formula & space group & system & theory & result \\
\hline
Zn2BiSb3 & P41 & temperature: 300 & r²SCAN+rVV10 & maximum directional lattice thermal conductivity at room temperature from the Boltzmann transport equation with r2SCAN 4.64 W/mK; lattice contribution to the thermal conductivity at room temperature (directional average, single isotope per element, r2SCAN + BTE) 4.31 W/mK; proportion of heat-carrying phonon scattering due to four-phonon interactions in an r2SCAN BTE calculation at room temperature 9.8 %; phonon mean free path at which the normalized cumulative κ$_L$ reaches 0.5 (BTE with r2SCAN, T = 300 K) 205.5 nm; r2SCAN phonon thermal conductivity in the a direction at room temperature from Boltzmann transport theory 4.64 W/mK; κ$_{lat}$,b (300 K, BTE, r2SCAN) 4.64 W/mK \\
ScAsTe & Pnma & - & DFT (r2SCAN) & maximum directional lattice thermal conductivity at room temperature from the Boltzmann transport equation with r2SCAN 5.76 W/mK \\
Ag$_2$ZnIn$_2$S$_5$ (silver zinc indium sulfide) & Cm & - & DFT (r2SCAN) & maximum directional lattice thermal conductivity at room temperature from the Boltzmann transport equation with r2SCAN 1.94 W/mK; lattice contribution to the thermal conductivity at room temperature (directional average, single isotope per element, r2SCAN + BTE) 1.43 W/mK; proportion of heat-carrying phonon scattering due to four-phonon interactions in an r2SCAN BTE calculation at room temperature 29.0 %; phonon mean free path at which the normalized cumulative κ$_L$ reaches 0.5 (BTE with r2SCAN, T = 300 K) 21.1 nm; r2SCAN phonon thermal conductivity in the a direction at room temperature from Boltzmann transport theory 1.26 W/mK; κ$_{lat}$,b (300 K, BTE, r2SCAN) 1.94 W/mK \\
PtGeS & Pca2$_1$ & temperature: 300 & r²SCAN+rVV10 & maximum directional lattice thermal conductivity at room temperature from the Boltzmann transport equation with r2SCAN 29.08 W/mK; lattice contribution to the thermal conductivity at room temperature (directional average, single isotope per element, r2SCAN + BTE) 26.79 W/mK; proportion of heat-carrying phonon scattering due to four-phonon interactions in an r2SCAN BTE calculation at room temperature 3.1 %; phonon mean free path at which the normalized cumulative κ$_L$ reaches 0.5 (BTE with r2SCAN, T = 300 K) 154.3 nm; r2SCAN phonon thermal conductivity in the a direction at room temperature from Boltzmann transport theory 26.08 W/mK; κ$_{lat}$,b (300 K, BTE, r2SCAN) 21.96 W/mK \\
CdAl$_2$Te$_4$ (cadmium aluminum telluride) & Pmm2 & temperature: 300 & r²SCAN+rVV10 & maximum directional lattice thermal conductivity at room temperature from the Boltzmann transport equation with r2SCAN 5.86 W/mK; lattice contribution to the thermal conductivity at room temperature (directional average, single isotope per element, r2SCAN + BTE) 3.90 W/mK; proportion of heat-carrying phonon scattering due to four-phonon interactions in an r2SCAN BTE calculation at room temperature 14.0 %; phonon mean free path at which the normalized cumulative κ$_L$ reaches 0.5 (BTE with r2SCAN, T = 300 K) 31.4 nm; r2SCAN phonon thermal conductivity in the a direction at room temperature from Boltzmann transport theory 5.86 W/mK; κ$_{lat}$,b (300 K, BTE, r2SCAN) 3.79 W/mK \\
CaN$_2$Sn & Fd-3m & temperature: 300 & DFT (r2SCAN) & maximum directional lattice thermal conductivity at room temperature from the Boltzmann transport equation with r2SCAN 12.98 W/mK; lattice contribution to the thermal conductivity at room temperature (directional average, single isotope per element, r2SCAN + BTE) 13.36 W/mK; proportion of heat-carrying phonon scattering due to four-phonon interactions in an r2SCAN BTE calculation at room temperature 3.8 %; phonon mean free path at which the normalized cumulative κ$_L$ reaches 0.5 (BTE with r2SCAN, T = 300 K) 69.0 nm; r2SCAN phonon thermal conductivity in the a direction at room temperature from Boltzmann transport theory 12.98 W/mK; κ$_{lat}$,b (300 K, BTE, r2SCAN) 12.98 W/mK \\
AgCuSiTe3 & Cc & temperature: 300 & DFT (r2SCAN) & maximum directional lattice thermal conductivity at room temperature from the Boltzmann transport equation with r2SCAN 1.72 W/mK; lattice contribution to the thermal conductivity at room temperature (directional average, single isotope per element, r2SCAN + BTE) 1.68 W/mK; proportion of heat-carrying phonon scattering due to four-phonon interactions in an r2SCAN BTE calculation at room temperature 18.2 %; phonon mean free path at which the normalized cumulative κ$_L$ reaches 0.5 (BTE with r2SCAN, T = 300 K) 104.2 nm; r2SCAN phonon thermal conductivity in the a direction at room temperature from Boltzmann transport theory 1.72 W/mK; κ$_{lat}$,b (300 K, BTE, r2SCAN) 1.57 W/mK \\
MgSnP$_2$ (magnesium tin phosphide) & P$\bar{4}$m2 & temperature: 300 & r²SCAN+rVV10 & maximum directional lattice thermal conductivity at room temperature from the Boltzmann transport equation with r2SCAN 30.37 W/mK; lattice contribution to the thermal conductivity at room temperature (directional average, single isotope per element, r2SCAN + BTE) 29.53 W/mK; proportion of heat-carrying phonon scattering due to four-phonon interactions in an r2SCAN BTE calculation at room temperature 9.4 %; phonon mean free path at which the normalized cumulative κ$_L$ reaches 0.5 (BTE with r2SCAN, T = 300 K) 189.8 nm; r2SCAN phonon thermal conductivity in the a direction at room temperature from Boltzmann transport theory 30.37 W/mK; κ$_{lat}$,b (300 K, BTE, r2SCAN) 30.37 W/mK \\